Simulation summary

According to RPBE//r2SCAN+rVV10, the reaction O-SiHCl2* + H → O-SiHCl* + HCl (ligand's removal by a hydrogen atom; following O-H* + SiHCl3 → O-SiHCl2* + HCl; the grafted Si is bonded to one O of the surface) on α-cristobalite SiO2(101) with a single-silanol surface concentration of 4.9 × 10¹⁴ cm⁻² (1.63 nm² cell) (remark: not checked against measurements; no other adsorption site was searched) has a reactant Ead (negative for exothermic adsorption) of 0.08 eV.

At the RPBE//r2SCAN+rVV10 level, the etch step (*Si)Si(OH)3 + HF(g) → *SiH + SiF(OH)3(g) (HF breaking the last Si-Si back bond) on Si(111), with one H on each top Si atom (1.15 nm² cell) (remark: not checked against measurements) shows an initial-state adsorption energy Ead (negative for binding) of -0.28 eV, a reaction energy ΔEr (free reactants → free products) of -1.51 eV, a ΔE (separated reactants → adsorbed products) of -1.36 eV and a desorption energy E_des of the volatile product of -0.14 eV.

At the HSE06-D3(BJ)//r2SCAN+rVV10 level, the reaction BH3(g) → BH2* + H* (dissociative adsorption) at the two atoms of one dimer (bare Si and bare Si) on clean Si(001)-2×1, with one Ge atom in the nearest like top site that isn't bonded to the site (2.36 nm² cell) (remark: not checked against measurements) shows a pre-reaction adsorption energy, negative when bound of -2.13 eV and an E(product) − E(separated reactants) of -2.06 eV.

At the HSE06-D3(BJ)//r2SCAN+rVV10 level, the reaction SiCl2(g) + H* → SiHCl2* (insertion in a surface bond) at a surface C atom at a step's edge on hydrogen-terminated 4H-SiC (0001) with bilayer-height steps (2.62 nm² cell) (remark: not checked against measurements) shows a pre-reaction adsorption energy, negative when bound of -0.64 eV and an E(product) − E(separated reactants) of -1.53 eV.

At the rev-vdW-DF2//r2SCAN+rVV10 level, the reaction N-H* + W(NtBu)2(NMe2)2 → N-W(NtBu)2(NMe2)* + HNMe2 (first ligand exchange) on β-phase Si3N4(0001) with surface group densities of 6.0 nm⁻² (NH2) and 6.0 nm⁻² (NH) (1.50 nm² cell) (remark: not checked against measurements) shows a pre-reaction adsorption energy, negative when bound of -0.68 eV, a net reaction energy including product desorption, from separated reactants to separated products of -0.46 eV, an energy of reaction from isolated reactants to isolated products, at the best site identified of -0.55 eV, a ΔE_rxn from the separated reactants to the adsorbed products, prior to desorption of -0.34 eV and an energy of desorption of the gaseous product of -0.12 eV.